First-principles data

| Compound | System | Theory | Result |
|---|---|---|---|
| the third intermediate in the aqueous cleavage of the Si-O bond of Si(NH2)2(OH)-OSiH3 (a cluster model of silicon oxynitride) by HF with HCl | 3 further explicit waters, etchant at 1 mol/L, its parts already together, associative path; at this point: adduct | B3LYP-D4/C-PCM | Si-O distance (bond to the leaving group) 1.628 Å; Si-F distance (new bond) 1.636 Å; angle between the new bond and the bond to the leaving group 117 degrees |
| first intermediate in the aqueous cleavage of the Si-O bond of Si(OH)2F-OSiH3 (a cluster model of SiO2) by water | 1 further explicit water, in pure water, associative path; at this point: adduct | B3LYP-D4/C-PCM | Si-O distance (bond to the leaving group) 1.649 Å |
| intermediate in the aqueous H3PO4/H3O⁺ etching of SiO2, modelled as Si-O bond cleavage in the Si(OSiH3)3-OSiH3 cluster | 3 further explicit waters, etchant at 1 mol/L, its parts already together, associative path; at this point: adduct | B3LYP-D4/C-PCM | Si-O distance (bond to the leaving group) 1.894 Å |
| second activated complex formed when an aqueous HF2⁻ ion cleaves the silicon–oxygen bond of the SiO2 model compound Si(OSiH3)F2-OSiH3 | 1 further explicit water, etchant at 1 mol/L, associative path; at this point: Si-O forms | B3LYP-D4/C-PCM | Si-O distance (bond to the leaving group) 1.655 Å; magnitude of the imaginary frequency 82 cm-1; Si-O distance (forming bond) 2.937 Å; angle between the forming bond and the bond to the leaving group 179 degrees |
| TS3 for Si–O cleavage by HF in the SiO2 cluster model SiF3-OSiH3 in aqueous solution | 6 further explicit waters, etchant at 1 mol/L, associative path; at this point: H transfer | B3LYP-D4/C-PCM | Si-O distance (bond to the leaving group) 1.836 Å; magnitude of the imaginary frequency 497 cm-1 |
| the third transition state in the aqueous cleavage of the Si-O bond of Si(OSiH3)3-OH (a cluster model of SiO2) by NH3 | 3 further explicit waters, etchant at 1 mol/L, associative path; at this point: H transfer | B3LYP-D4/C-PCM | Si-O distance (bond to the leaving group) 1.747 Å; magnitude of the imaginary frequency 417 cm-1 |
| the second transition state in the aqueous cleavage of the Si-O bond of Si(OH)-O at a corner of the cube Si8O12, whose other corners bear H (a cluster model of SiO2) by HF2⁻ | 3 further explicit waters, etchant at 1 mol/L, associative path; at this point: Si-O breaks and H transfer | B3LYP-D4/C-PCM | Si-O distance (bond to the leaving group) 2.028 Å |